Relaxed structures from a DFT study of Co on Ta's site at the 1/2⟨111⟩ edge dislocation in Ta (Im-3m)

They can include metastable forms and reference structures, such as a clean host or a free molecule. Learned potentials proposed many of the starting structures, and made any amorphous part.

The defect in the dipole's cell (CoTa413), relaxed in PBEsol with the first 234 atoms held:
414
Lattice="32.7401 0 0 0.522 27.8847 -2.6796 0 0 8.0389" pbc="T T T"
Ta 11.855 17.828 -1.352
Ta 6.124 22.392 -1.351
Ta 9.01 22.459 -1.354
Ta 11.891 22.471 -1.352
Ta 3.021 26.77 -1.357
Ta 6.016 26.922 -1.368
Ta 8.977 27.024 -1.365
Ta 6.289 17.736 -1.341
Ta 9.064 17.816 -1.35
Ta 11.919 27.045 -1.347
Ta 14.866 26.98 -1.337
Ta 6.184 5.792 -0.051
Ta 9.29 5.956 -0.074
Ta 5.526 10.532 -0.064
Ta 8.22 10.731 -0.057
Ta 0.45 1.016 0.001
Ta 18.372 1.148 -0.014
Ta 3.452 1.175 -0.011
Ta 6.456 1.334 -0.024
Ta 15.372 1.312 -0.002
Ta 9.433 1.44 -0.022
Ta 12.394 1.43 0
Ta 24.4 5.441 -0.013
Ta 27.278 5.415 -0.011
Ta 30.16 5.448 -0.01
Ta 0.31 5.53 -0.017
Ta 21.514 5.519 -0.007
Ta 3.221 5.647 -0.031
Ta 18.609 5.633 0.006
Ta 15.654 5.775 0.022
Ta 32.836 10.195 -0.029
Ta 2.827 10.346 -0.049
Ta 16.301 10.52 0.037
Ta 13.612 10.721 0.035
Ta 10.917 10.816 -0.008
Ta 5.425 15.317 -0.012
Ta 8.166 15.443 -0.017
Ta 13.68 15.44 -0.005
Ta 10.923 15.487 -0.01
Ta 5.278 20.05 0.007
Ta 8.097 20.133 -0.005
Ta 13.757 20.134 -0.019
Ta 10.927 20.164 -0.012
Ta 5.075 24.625 -0.025
Ta 8.014 24.724 -0.022
Ta 13.852 24.733 -0.004
Ta 10.933 24.766 -0.014
Ta 12.561 5.95 0.053
Ta 7.46 8.271 1.176
Ta 10.058 8.4 1.231
Ta 26.304 3.124 1.326
Ta 29.222 3.143 1.336
Ta 23.382 3.18 1.318
Ta 32.152 3.226 1.341
Ta 20.44 3.291 1.316
Ta 2.375 3.358 1.334
Ta 17.459 3.445 1.331
Ta 5.379 3.523 1.317
Ta 14.437 3.62 1.349
Ta 8.407 3.675 1.308
Ta 11.422 3.705 1.332
Ta 26.337 7.727 1.329
Ta 29.168 7.74 1.324
Ta 23.509 7.775 1.338
Ta 31.992 7.807 1.313
Ta 2.052 7.918 1.29
Ta 4.8 8.064 1.252
Ta 4.556 12.866 1.307
Ta 7.261 13.045 1.297
Ta 10 13.134 1.318
Ta 7.211 17.77 1.335
Ta 9.994 17.827 1.328
Ta 12.784 17.816 1.326
Ta 4.193 22.325 1.336
Ta 7.087 22.419 1.327
Ta 9.971 22.469 1.326
Ta 12.85 22.462 1.329
Ta 4.022 26.824 1.318
Ta 15.854 26.941 1.343
Ta 7.006 26.964 1.311
Ta 9.959 27.041 1.319
Ta 12.899 27.032 1.338
Ta 20.7 7.869 1.353
Ta 17.931 8 1.388
Ta 15.235 8.176 1.435
Ta 15.479 12.982 1.357
Ta 12.756 13.113 1.352
Ta 4.455 17.65 1.35
Ta 12.629 8.385 1.503
Ta 4.202 5.692 2.644
Ta 7.202 5.856 2.614
Ta 10.363 5.958 2.646
Ta 1.011 10.242 2.645
Ta 3.728 10.404 2.624
Ta 6.424 10.602 2.617
Ta 9.121 10.777 2.63
Ta 31.204 0.927 2.684
Ta 1.449 1.067 2.677
Ta 4.454 1.229 2.664
Ta 16.371 1.258 2.674
Ta 7.45 1.376 2.654
Ta 13.385 1.398 2.68
Ta 10.42 1.453 2.664
Ta 25.359 5.426 2.667
Ta 28.238 5.42 2.67
Ta 22.477 5.488 2.669
Ta 31.122 5.47 2.668
Ta 1.277 5.566 2.659
Ta 19.581 5.592 2.681
Ta 16.645 5.724 2.694
Ta 13.601 5.907 2.734
Ta 17.199 10.456 2.713
Ta 14.51 10.66 2.716
Ta 11.815 10.803 2.696
Ta 3.613 15.205 2.676
Ta 6.336 15.366 2.664
Ta 14.595 15.405 2.675
Ta 9.084 15.467 2.664
Ta 11.843 15.481 2.672
Ta 6.216 20.083 2.682
Ta 9.04 20.15 2.671
Ta 11.871 20.161 2.666
Ta 3.096 24.533 2.661
Ta 6.058 24.664 2.655
Ta 8.988 24.746 2.66
Ta 14.828 24.707 2.678
Ta 11.906 24.763 2.67
Ta 8.321 8.349 3.827
Ta 5.696 8.124 3.917
Ta 27.276 3.122 4.009
Ta 21.424 3.248 3.995
Ta 24.357 3.154 4
Ta 30.196 3.165 4.017
Ta 0.395 3.265 4.02
Ta 3.371 3.411 4.008
Ta 18.457 3.39 4.005
Ta 6.389 3.582 3.99
Ta 15.448 3.561 4.022
Ta 9.412 3.696 3.997
Ta 12.428 3.689 4.02
Ta 27.281 7.724 4.008
Ta 0.189 7.84 3.988
Ta 21.633 7.833 4.026
Ta 24.45 7.754 4.015
Ta 30.111 7.757 4.001
Ta 2.975 7.963 3.957
Ta 10.906 8.393 4.021
Ta 2.755 12.745 3.994
Ta 5.456 12.93 3.983
Ta 8.17 13.087 3.979
Ta 10.92 13.139 4.009
Ta 13.668 13.081 4.038
Ta 5.37 17.695 4.024
Ta 8.136 17.797 4.011
Ta 10.925 17.831 4.008
Ta 13.711 17.797 4.004
Ta 5.159 22.36 4.012
Ta 8.049 22.442 4.005
Ta 13.809 22.446 4.009
Ta 10.931 22.473 4.006
Ta 2.019 26.716 4.007
Ta 5.021 26.875 3.994
Ta 16.845 26.896 4.022
Ta 7.993 26.998 3.992
Ta 10.939 27.048 4.005
Ta 13.882 27.01 4.021
Ta 18.849 7.953 4.055
Ta 16.126 8.109 4.093
Ta 13.497 8.335 4.184
Ta 17.372 1.202 5.349
Ta 5.456 1.284 5.339
Ta 8.444 1.413 5.335
Ta 26.318 5.417 5.347
Ta 29.198 5.43 5.35
Ta 23.439 5.462 5.347
Ta 32.085 5.498 5.346
Ta 2.246 5.605 5.333
Ta 5.189 5.74 5.317
Ta 8.249 5.922 5.276
Ta 1.921 10.292 5.318
Ta 4.627 10.466 5.299
Ta 7.32 10.672 5.3
Ta 10.018 10.806 5.327
Ta 7.25 15.409 5.342
Ta 10.004 15.482 5.346
Ta 12.814 20.15 5.343
Ta 9.983 20.16 5.349
Ta 4.088 24.581 5.337
Ta 7.038 24.697 5.336
Ta 9.961 24.76 5.342
Ta 32.195 0.968 5.363
Ta 2.45 1.121 5.352
Ta 11.407 1.449 5.353
Ta 14.378 1.357 5.36
Ta 20.549 5.554 5.356
Ta 17.63 5.677 5.368
Ta 14.644 5.837 5.394
Ta 11.507 5.959 5.377
Ta 18.097 10.394 5.388
Ta 15.404 10.589 5.397
Ta 12.712 10.77 5.39
Ta 4.518 15.263 5.351
Ta 12.762 15.465 5.354
Ta 4.345 20.013 5.374
Ta 7.156 20.11 5.358
Ta 12.879 24.753 5.352
Ta 9.189 8.391 6.52
Ta 3.892 8.011 6.624
Ta 6.586 8.191 6.572
Ta 25.331 3.135 6.682
Ta 28.249 3.129 6.692
Ta 22.405 3.211 6.675
Ta 31.172 3.193 6.699
Ta 1.382 3.31 6.697
Ta 19.451 3.338 6.679
Ta 4.373 3.466 6.682
Ta 16.456 3.501 6.696
Ta 7.401 3.637 6.664
Ta 10.419 3.708 6.684
Ta 13.432 3.663 6.708
Ta 25.393 7.737 6.691
Ta 28.225 7.728 6.686
Ta 22.569 7.802 6.701
Ta 31.052 7.78 6.677
Ta 1.123 7.877 6.66
Ta 19.771 7.909 6.722
Ta 3.656 12.804 6.67
Ta 6.357 12.991 6.659
Ta 14.575 13.037 6.719
Ta 9.083 13.117 6.666
Ta 11.839 13.132 6.7
Ta 17.023 8.051 6.76
Ta 14.357 8.252 6.83
Ta 11.758 8.401 6.805
Ta 25.486 17.11 -1.369
Ta 22.802 17.297 -1.386
Ta 20.113 17.495 -1.381
Ta 17.396 17.655 -1.369
Ta 14.638 17.771 -1.358
Ta 26.713 21.902 -1.397
Ta 23.605 22.017 -1.357
Ta 20.6 22.202 -1.353
Ta 17.67 22.333 -1.352
Ta 26.798 26.42 -1.356
Ta 23.841 26.506 -1.365
Ta 20.851 26.674 -1.355
Ta 28.171 17.103 -1.331
Ta 30.864 17.247 -1.309
Ta 0.82 17.437 -1.31
Ta 3.537 17.6 -1.325
Ta 29.989 21.978 -1.309
Ta 33.031 22.151 -1.334
Ta 3.226 22.282 -1.342
Ta 14.774 22.426 -1.35
Ta 29.766 26.48 -1.342
Ta 32.757 26.611 -1.347
Ta 17.848 26.843 -1.34
Ta 24.699 19.49 -0.085
Ta 22.096 19.764 -0.063
Ta 27.266 0.833 -0.008
Ta 24.329 0.866 -0.024
Ta 30.214 0.892 0.001
Ta 21.372 0.982 -0.028
Ta 24.499 10.091 -0.006
Ta 27.285 10.06 -0.01
Ta 30.071 10.099 -0.016
Ta 21.732 10.192 0.006
Ta 19 10.337 0.023
Ta 24.542 14.804 -0.031
Ta 27.289 14.765 -0.005
Ta 30.028 14.823 0.015
Ta 21.82 14.96 -0.031
Ta 32.738 14.98 0.013
Ta 19.126 15.148 -0.018
Ta 2.704 15.151 0
Ta 16.419 15.315 -0.009
Ta 27.257 19.511 0.006
Ta 2.482 19.925 0.03
Ta 19.367 19.936 -0.039
Ta 16.579 20.056 -0.025
Ta 25.795 24.155 -0.012
Ta 28.815 24.192 -0.011
Ta 22.781 24.301 -0.016
Ta 31.84 24.32 -0.007
Ta 2.105 24.483 -0.017
Ta 19.77 24.489 -0.002
Ta 16.792 24.638 0.005
Ta 29.836 19.575 0.142
Ta 32.486 19.78 0.06
Ta 26.365 12.413 1.327
Ta 29.123 12.435 1.333
Ta 23.611 12.482 1.326
Ta 31.867 12.538 1.332
Ta 20.883 12.625 1.336
Ta 1.85 12.693 1.319
Ta 18.178 12.799 1.348
Ta 26.351 17.129 1.336
Ta 23.668 17.192 1.293
Ta 21.007 17.44 1.305
Ta 18.301 17.604 1.307
Ta 15.557 17.737 1.318
Ta 24.703 21.888 1.292
Ta 28.001 21.949 1.316
Ta 21.586 22.141 1.319
Ta 1.276 22.196 1.344
Ta 18.634 22.292 1.325
Ta 15.735 22.4 1.329
Ta 27.783 26.42 1.337
Ta 24.834 26.458 1.318
Ta 30.76 26.518 1.338
Ta 21.857 26.609 1.323
Ta 1.022 26.665 1.329
Ta 18.849 26.786 1.337
Ta 29.04 17.165 1.365
Ta 31.749 17.327 1.379
Ta 1.718 17.498 1.368
Ta 31.051 22.052 1.36
Co 25.5 19.279 2.58
Ta 23.082 19.697 2.584
Ta 20.311 19.893 2.622
Ta 17.52 20.02 2.649
Ta 23.815 24.207 2.644
Ta 25.309 0.845 2.66
Ta 28.247 0.843 2.678
Ta 22.362 0.936 2.652
Ta 19.376 1.089 2.661
Ta 25.425 10.074 2.671
Ta 28.213 10.067 2.668
Ta 30.996 10.127 2.66
Ta 22.651 10.153 2.68
Ta 19.905 10.285 2.696
Ta 25.453 14.778 2.656
Ta 28.2 14.77 2.675
Ta 22.729 14.904 2.653
Ta 30.933 14.873 2.694
Ta 0.899 15.041 2.685
Ta 20.027 15.094 2.659
Ta 17.324 15.263 2.669
Ta 27.901 19.531 2.747
Ta 0.618 19.834 2.727
Ta 3.4 19.97 2.701
Ta 14.704 20.113 2.659
Ta 26.798 24.129 2.679
Ta 29.814 24.217 2.684
Ta 20.778 24.423 2.672
Ta 32.843 24.376 2.672
Ta 17.78 24.592 2.684
Ta 30.622 19.668 2.786
Ta 25.659 21.814 3.905
Ta 27.285 12.409 4.009
Ta 24.528 12.453 4.006
Ta 30.042 12.459 4.013
Ta 21.791 12.576 4.009
Ta 32.78 12.585 4.007
Ta 19.081 12.742 4.024
Ta 16.38 12.922 4.033
Ta 27.298 17.065 4.005
Ta 24.607 17.197 3.957
Ta 29.968 17.197 4.037
Ta 21.919 17.379 3.969
Ta 2.63 17.549 4.039
Ta 19.214 17.56 3.98
Ta 16.48 17.699 3.994
Ta 28.958 21.923 4.039
Ta 22.592 22.086 3.985
Ta 32.047 22.102 4.034
Ta 2.255 22.239 4.021
Ta 19.613 22.247 4.001
Ta 16.702 22.367 4.008
Ta 25.816 26.431 3.999
Ta 28.766 26.44 4.02
Ta 22.858 26.548 3.998
Ta 31.75 26.557 4.017
Ta 19.851 26.73 4.01
Ta 32.658 17.377 4.051
Ta 23.837 19.638 5.229
Ta 26.287 0.833 5.345
Ta 23.347 0.894 5.334
Ta 20.376 1.032 5.336
Ta 26.353 10.062 5.35
Ta 29.143 10.078 5.346
Ta 31.917 10.16 5.336
Ta 26.367 14.757 5.348
Ta 23.634 14.861 5.326
Ta 20.927 15.029 5.333
Ta 18.228 15.209 5.343
Ta 26.396 19.422 5.252
Ta 21.193 19.834 5.285
Ta 18.443 19.982 5.322
Ta 15.641 20.087 5.335
Ta 24.805 24.174 5.33
Ta 27.796 24.158 5.348
Ta 1.108 24.427 5.347
Ta 21.784 24.366 5.35
Ta 29.229 0.864 5.359
Ta 23.572 10.119 5.356
Ta 20.817 10.238 5.37
Ta 29.122 14.786 5.369
Ta 31.841 14.918 5.373
Ta 1.803 15.095 5.361
Ta 15.509 15.363 5.353
Ta 31.582 19.715 5.428
Ta 1.558 19.88 5.394
Ta 30.821 24.256 5.361
Ta 18.776 24.543 5.36
Ta 15.811 24.675 5.362
Ta 28.965 19.514 5.475
Ta 25.446 12.426 6.685
Ta 28.208 12.413 6.691
Ta 22.698 12.524 6.685
Ta 30.957 12.494 6.693
Ta 0.946 12.636 6.683
Ta 19.98 12.685 6.7
Ta 17.279 12.859 6.709

The defect in the dipole's cell (CoTa413), relaxed in PBEsol with the first 229 atoms held:
414
Lattice="32.7401 0 0 0.522 27.8847 -2.6796 0 0 8.0389" pbc="T T T"
Ta 11.855 17.828 -1.352
Ta 14.636 17.769 -1.359
Ta 14.77 22.425 -1.352
Ta 9.01 22.459 -1.354
Ta 11.891 22.471 -1.352
Ta 6.016 26.922 -1.368
Ta 8.977 27.024 -1.365
Ta 6.289 17.736 -1.341
Ta 9.064 17.816 -1.35
Ta 11.919 27.045 -1.347
Ta 14.866 26.98 -1.337
Ta 6.184 5.792 -0.051
Ta 9.29 5.956 -0.074
Ta 5.526 10.532 -0.064
Ta 8.22 10.731 -0.057
Ta 6.456 1.334 -0.024
Ta 15.372 1.312 -0.002
Ta 9.433 1.44 -0.022
Ta 12.394 1.43 0
Ta 24.4 5.441 -0.013
Ta 30.16 5.448 -0.01
Ta 0.31 5.53 -0.017
Ta 21.514 5.519 -0.007
Ta 3.221 5.647 -0.031
Ta 18.609 5.633 0.006
Ta 15.654 5.775 0.022
Ta 24.496 10.09 -0.008
Ta 27.282 10.057 -0.012
Ta 30.071 10.093 -0.016
Ta 21.73 10.191 0.004
Ta 32.836 10.195 -0.029
Ta 2.827 10.346 -0.049
Ta 18.999 10.337 0.022
Ta 16.301 10.52 0.037
Ta 13.612 10.721 0.035
Ta 10.917 10.816 -0.008
Ta 5.425 15.317 -0.012
Ta 16.416 15.313 -0.011
Ta 8.166 15.443 -0.017
Ta 13.68 15.44 -0.005
Ta 10.923 15.487 -0.01
Ta 8.097 20.133 -0.005
Ta 13.757 20.134 -0.019
Ta 16.574 20.053 -0.031
Ta 10.927 20.164 -0.012
Ta 8.014 24.724 -0.022
Ta 13.852 24.733 -0.004
Ta 10.933 24.766 -0.014
Ta 12.561 5.95 0.053
Ta 7.46 8.271 1.176
Ta 10.058 8.4 1.231
Ta 20.44 3.291 1.316
Ta 2.375 3.358 1.334
Ta 17.459 3.445 1.331
Ta 5.379 3.523 1.317
Ta 14.437 3.62 1.349
Ta 8.407 3.675 1.308
Ta 11.422 3.705 1.332
Ta 26.337 7.727 1.329
Ta 29.168 7.74 1.324
Ta 23.509 7.775 1.338
Ta 31.992 7.807 1.313
Ta 2.052 7.918 1.29
Ta 4.8 8.064 1.252
Ta 20.884 12.626 1.33
Ta 1.853 12.686 1.319
Ta 18.179 12.797 1.345
Ta 4.556 12.866 1.307
Ta 7.261 13.045 1.297
Ta 10 13.134 1.318
Ta 15.557 17.735 1.316
Ta 7.211 17.77 1.335
Ta 9.994 17.827 1.328
Ta 12.784 17.816 1.326
Ta 7.087 22.419 1.327
Ta 15.732 22.398 1.326
Ta 9.971 22.469 1.326
Ta 12.85 22.462 1.329
Ta 15.854 26.941 1.343
Ta 7.006 26.964 1.311
Ta 9.959 27.041 1.319
Ta 12.899 27.032 1.338
Ta 20.7 7.869 1.353
Ta 17.931 8 1.388
Ta 15.235 8.176 1.435
Ta 15.479 12.982 1.357
Ta 12.756 13.113 1.352
Ta 12.629 8.385 1.503
Ta 4.202 5.692 2.644
Ta 7.202 5.856 2.614
Ta 10.363 5.958 2.646
Ta 1.011 10.242 2.645
Ta 3.728 10.404 2.624
Ta 6.424 10.602 2.617
Ta 9.121 10.777 2.63
Ta 4.454 1.229 2.664
Ta 16.371 1.258 2.674
Ta 7.45 1.376 2.654
Ta 13.385 1.398 2.68
Ta 10.42 1.453 2.664
Ta 25.359 5.426 2.667
Ta 22.477 5.488 2.669
Ta 31.122 5.47 2.668
Ta 1.277 5.566 2.659
Ta 19.581 5.592 2.681
Ta 16.645 5.724 2.694
Ta 13.601 5.907 2.734
Ta 25.423 10.071 2.669
Ta 28.213 10.061 2.667
Ta 30.996 10.12 2.661
Ta 22.649 10.151 2.679
Ta 19.905 10.285 2.695
Ta 17.199 10.456 2.713
Ta 14.51 10.66 2.716
Ta 11.815 10.803 2.696
Ta 17.322 15.259 2.665
Ta 6.336 15.366 2.664
Ta 14.595 15.405 2.675
Ta 9.084 15.467 2.664
Ta 11.843 15.481 2.672
Ta 9.04 20.15 2.671
Ta 14.699 20.112 2.657
Ta 11.871 20.161 2.666
Ta 8.988 24.746 2.66
Ta 14.828 24.707 2.678
Ta 11.906 24.763 2.67
Ta 8.321 8.349 3.827
Ta 5.696 8.124 3.917
Ta 3.371 3.411 4.008
Ta 18.457 3.39 4.005
Ta 6.389 3.582 3.99
Ta 15.448 3.561 4.022
Ta 9.412 3.696 3.997
Ta 12.428 3.689 4.02
Ta 27.281 7.724 4.008
Ta 0.189 7.84 3.988
Ta 21.633 7.833 4.026
Ta 24.45 7.754 4.015
Ta 30.111 7.757 4.001
Ta 2.975 7.963 3.957
Ta 10.906 8.393 4.021
Ta 2.755 12.745 3.994
Ta 19.079 12.739 4.021
Ta 5.456 12.93 3.983
Ta 16.379 12.921 4.033
Ta 8.17 13.087 3.979
Ta 10.92 13.139 4.009
Ta 13.668 13.081 4.038
Ta 16.476 17.695 3.991
Ta 8.136 17.797 4.011
Ta 10.925 17.831 4.008
Ta 13.711 17.797 4.004
Ta 8.049 22.442 4.005
Ta 13.809 22.446 4.009
Ta 10.931 22.473 4.006
Ta 16.845 26.896 4.022
Ta 7.993 26.998 3.992
Ta 10.939 27.048 4.005
Ta 13.882 27.01 4.021
Ta 18.849 7.953 4.055
Ta 16.126 8.109 4.093
Ta 13.497 8.335 4.184
Ta 17.372 1.202 5.349
Ta 5.456 1.284 5.339
Ta 8.444 1.413 5.335
Ta 29.198 5.43 5.35
Ta 23.439 5.462 5.347
Ta 32.085 5.498 5.346
Ta 2.246 5.605 5.333
Ta 5.189 5.74 5.317
Ta 8.249 5.922 5.276
Ta 26.352 10.06 5.348
Ta 29.143 10.073 5.346
Ta 31.918 10.155 5.336
Ta 1.921 10.292 5.318
Ta 4.627 10.466 5.299
Ta 7.32 10.672 5.3
Ta 10.018 10.806 5.327
Ta 18.225 15.203 5.339
Ta 7.25 15.409 5.342
Ta 10.004 15.482 5.346
Ta 12.814 20.15 5.343
Ta 15.638 20.085 5.333
Ta 9.983 20.16 5.349
Ta 7.038 24.697 5.336
Ta 9.961 24.76 5.342
Ta 11.407 1.449 5.353
Ta 14.378 1.357 5.36
Ta 20.549 5.554 5.356
Ta 17.63 5.677 5.368
Ta 14.644 5.837 5.394
Ta 11.507 5.959 5.377
Ta 23.571 10.117 5.355
Ta 20.815 10.236 5.369
Ta 18.097 10.394 5.388
Ta 15.404 10.589 5.397
Ta 12.712 10.77 5.39
Ta 4.518 15.263 5.351
Ta 15.508 15.362 5.352
Ta 12.762 15.465 5.354
Ta 7.156 20.11 5.358
Ta 15.805 24.675 5.359
Ta 12.879 24.753 5.352
Ta 9.189 8.391 6.52
Ta 3.892 8.011 6.624
Ta 6.586 8.191 6.572
Ta 1.382 3.31 6.697
Ta 19.451 3.338 6.679
Ta 4.373 3.466 6.682
Ta 16.456 3.501 6.696
Ta 7.401 3.637 6.664
Ta 10.419 3.708 6.684
Ta 13.432 3.663 6.708
Ta 25.393 7.737 6.691
Ta 28.225 7.728 6.686
Ta 22.569 7.802 6.701
Ta 31.052 7.78 6.677
Ta 1.123 7.877 6.66
Ta 19.771 7.909 6.722
Ta 19.98 12.682 6.695
Ta 3.656 12.804 6.67
Ta 17.279 12.858 6.708
Ta 6.357 12.991 6.659
Ta 14.575 13.037 6.719
Ta 9.083 13.117 6.666
Ta 11.839 13.132 6.7
Ta 17.023 8.051 6.76
Ta 14.357 8.252 6.83
Ta 11.758 8.401 6.805
Ta 25.497 17.13 -1.396
Ta 22.807 17.292 -1.401
Ta 20.11 17.486 -1.395
Ta 17.391 17.649 -1.373
Ta 23.586 22.036 -1.399
Ta 26.7 22 -1.358
Ta 20.586 22.204 -1.373
Ta 17.661 22.33 -1.361
Ta 26.809 26.43 -1.356
Ta 23.832 26.53 -1.373
Ta 20.839 26.682 -1.357
Ta 3.017 26.765 -1.354
Ta 28.183 17.161 -1.328
Ta 30.878 17.217 -1.305
Ta 0.837 17.42 -1.3
Ta 3.546 17.596 -1.32
Ta 29.939 21.958 -1.298
Ta 33.011 22.14 -1.314
Ta 3.218 22.282 -1.335
Ta 6.122 22.392 -1.35
Ta 29.756 26.448 -1.331
Ta 32.745 26.592 -1.336
Ta 17.843 26.844 -1.342
Ta 24.713 19.538 -0.186
Ta 22.082 19.77 -0.104
Ta 19.36 19.929 -0.059
Ta 27.271 0.831 -0.01
Ta 24.332 0.874 -0.029
Ta 30.213 0.888 0.006
Ta 0.444 1.009 0.003
Ta 21.37 0.985 -0.028
Ta 18.374 1.147 -0.015
Ta 3.449 1.173 -0.011
Ta 27.279 5.413 -0.011
Ta 24.549 14.812 -0.04
Ta 27.289 14.785 -0.014
Ta 30.025 14.823 0.014
Ta 21.833 14.962 -0.039
Ta 32.743 14.955 0.016
Ta 2.709 15.145 0.001
Ta 19.128 15.144 -0.025
Ta 27.311 19.66 0.01
Ta 2.494 19.923 0.04
Ta 5.279 20.05 0.01
Ta 28.751 24.107 0.043
Ta 25.746 24.213 -0.033
Ta 22.757 24.317 -0.032
Ta 31.803 24.277 0.017
Ta 2.091 24.47 -0.008
Ta 19.758 24.492 -0.013
Ta 5.072 24.624 -0.024
Ta 16.788 24.637 0
Ta 32.516 19.759 0.094
Ta 29.904 19.535 0.153
Ta 26.305 3.119 1.328
Ta 29.221 3.138 1.335
Ta 23.385 3.177 1.318
Ta 32.152 3.223 1.341
Ta 26.367 12.42 1.324
Ta 29.118 12.436 1.33
Ta 23.616 12.482 1.321
Ta 31.865 12.524 1.331
Ta 26.4 17.143 1.291
Ta 23.705 17.22 1.284
Ta 21.008 17.424 1.279
Ta 18.301 17.598 1.301
Ta 24.658 21.957 1.252
Co 27.794 22.114 1.329
Ta 21.568 22.154 1.296
Ta 4.19 22.324 1.339
Ta 18.629 22.292 1.314
Ta 27.79 26.405 1.329
Ta 24.834 26.469 1.32
Ta 30.751 26.491 1.335
Ta 21.844 26.62 1.319
Ta 1.01 26.652 1.334
Ta 4.017 26.821 1.319
Ta 18.842 26.79 1.333
Ta 29.079 17.17 1.371
Ta 31.777 17.275 1.373
Ta 1.74 17.48 1.376
Ta 4.456 17.647 1.351
Ta 30.938 21.997 1.404
Ta 1.259 22.19 1.356
Ta 25.572 19.49 2.522
Ta 22.971 19.703 2.546
Ta 25.463 14.793 2.645
Ta 22.736 14.901 2.637
Ta 20.03 15.085 2.649
Ta 20.276 19.88 2.607
Ta 17.507 20.015 2.641
Ta 26.831 24.096 2.615
Ta 23.781 24.244 2.635
Ta 25.315 0.843 2.657
Ta 28.253 0.834 2.671
Ta 22.356 0.944 2.651
Ta 31.202 0.914 2.685
Ta 1.445 1.062 2.678
Ta 19.371 1.093 2.66
Ta 28.238 5.416 2.669
Ta 28.203 14.792 2.676
Ta 30.935 14.85 2.697
Ta 0.905 15.019 2.691
Ta 3.612 15.203 2.676
Ta 28.155 19.675 2.695
Ta 0.676 19.82 2.75
Ta 3.416 19.969 2.708
Ta 6.216 20.084 2.683
Ta 29.833 24.232 2.692
Ta 20.755 24.432 2.659
Ta 32.83 24.356 2.683
Ta 3.087 24.529 2.665
Ta 17.772 24.593 2.678
Ta 6.055 24.663 2.655
Ta 30.768 19.58 2.839
Ta 24.36 3.146 4
Ta 27.276 3.112 4.009
Ta 21.426 3.246 3.995
Ta 30.194 3.157 4.017
Ta 0.394 3.263 4.02
Ta 24.532 12.45 3.999
Ta 27.284 12.417 4.006
Ta 30.035 12.455 4.012
Ta 21.794 12.573 4.006
Ta 32.776 12.573 4.008
Ta 24.604 17.165 3.963
Ta 27.297 17.153 3.994
Ta 21.908 17.362 3.957
Ta 2.641 17.54 4.049
Ta 19.208 17.544 3.972
Ta 5.37 17.695 4.024
Ta 25.659 21.931 3.957
Ta 28.93 22.004 4.019
Ta 22.563 22.099 3.965
Ta 32.004 22.081 4.046
Ta 2.238 22.241 4.026
Ta 19.604 22.248 3.988
Ta 5.157 22.36 4.014
Ta 16.696 22.366 4.003
Ta 25.824 26.434 3.989
Ta 28.769 26.437 4.015
Ta 22.845 26.564 3.991
Ta 31.753 26.556 4.028
Ta 2.016 26.714 4.01
Ta 19.84 26.733 4.007
Ta 5.017 26.873 3.996
Ta 29.981 17.17 4.058
Ta 32.674 17.351 4.061
Ta 23.841 19.63 5.19
Ta 26.291 0.829 5.347
Ta 23.347 0.896 5.33
Ta 20.372 1.036 5.335
Ta 26.319 5.414 5.347
Ta 23.64 14.848 5.315
Ta 26.376 14.784 5.335
Ta 20.931 15.025 5.324
Ta 26.447 19.532 5.259
Ta 21.179 19.829 5.274
Ta 18.436 19.974 5.311
Ta 24.779 24.215 5.319
Ta 27.793 24.173 5.347
Ta 21.761 24.379 5.332
Ta 4.081 24.577 5.34
Ta 29.23 0.852 5.36
Ta 32.195 0.964 5.365
Ta 2.45 1.12 5.353
Ta 29.113 14.803 5.366
Ta 31.841 14.895 5.379
Ta 1.806 15.085 5.365
Ta 1.578 19.876 5.413
Ta 4.344 20.012 5.378
Ta 30.805 24.243 5.375
Ta 1.086 24.418 5.358
Ta 18.764 24.543 5.352
Ta 29.009 19.557 5.476
Ta 31.626 19.692 5.488
Ta 25.332 3.131 6.682
Ta 28.249 3.123 6.69
Ta 22.406 3.209 6.675
Ta 31.17 3.19 6.698
Ta 25.449 12.43 6.68
Ta 28.202 12.423 6.688
Ta 22.703 12.524 6.682
Ta 30.95 12.484 6.693
Ta 0.944 12.629 6.683
